Computed values

With r²SCAN, we obtain for Sc2Mn3Ru (space group C2/m) (remark: metallic, and in good metals electrons carry most of the heat) a bulk over shear modulus of 1.80, a longitudinal sound speed of 5.26 km/s, a transverse sound speed of 2.97 km/s, a mean sound speed of 3.30 km/s, a Debye temperature of 388 K and a minimum lattice thermal conductivity of 0.97 W/(m K). With r²SCAN, we obtain for Ca3InAs2N (space group Immm) a permittivity at 633 nm (ε1) of 11 and a permittivity at 633 nm (ε2) of 3.6. With r2SCAN+U, we obtain for Li$_2$Ni$_3$P$_4$O$_{14}$ (space group P2$_1$/c, monoclinic) a hole mass (at 12° from c) of 15 m_e, a hole mass (along b) of 17 m_e and a hole mass (at 12° from the normal to the bc plane) of 42 m_e. With r²SCAN, we obtain for MgAcH$_5$ (space group Cmcm, orthorhombic) a theoretical band gap of 2.4 eV.